DFT results

Crystal  Space group  Case  measured  Method  Remark  Result
sodium metaniobate  R3m  -  NaNbO3 (orthorhombic, Pbcm): density 4.55 g/cm³  PBEsol  -  theoretical density 4.404 g/cm3; mean distance to the closest neighbouring atom 2.020 angstrom; lattice parameter along the a axis 5.576 angstrom; lattice constant c 6.883 angstrom; minimum pair distance r_min around Nb sites 1.889 angstrom
Hf2ZrNbO8  Pmm2  -0.75% uniaxial strain along [100]  -  PBE  -  calculated electronic band gap 0.00 eV
Ag2 Nb1 O6 Ta1  R3  biaxially strained by -2% in the (0001) plane  -  PBE  -  average volume per atom 12.3 A^3/atom
CuIn2GeO6  P-6m2  -  -  r2SCAN  doubtful: it includes the strain energy of another functional's geometry  formation energy -1.47 eV atom⁻¹